First-principles data

PBEsol + Landauer transport run on hcp Ru(0001)/3.5 C atoms per nm²/hcp Ru(0001) junction, stack given from the bottom upwards, close-packed rows aligned (remark: the same calculation in r2SCAN missed its lab check on sharp joins of pure metals; an idealized interface) finished: areal resistance = 0.406 fΩ m², average reflection probability R = 40.7 %, Landauer conductance per unit cross-sectional area = 1.002 ×10¹⁵ S/m²
HSE06 ΔSCF on r2SCAN+rVV10 geometries run on hydroxylated α-Al2O3(0001) slab carrying 15.3 bridging OH groups per square nanometer of surface, surface Al atom (bonded to 5 O; 1.3 Å below the adsorbate-free surface's top heavy atom) beside the adsorbed product of the step OH* + CF3COOH → O2CCF3* + H2O, surface concentration Γ = 0.73 nm⁻² (remark: its lab check passed, but had no case like this; its calibration, in a metal, may not carry over; the product may have lower forms) finished: BE(Al 2p3/2) relative to E_vac of the surface prior to adsorption (single-line experimental calibration) = 77.84 eV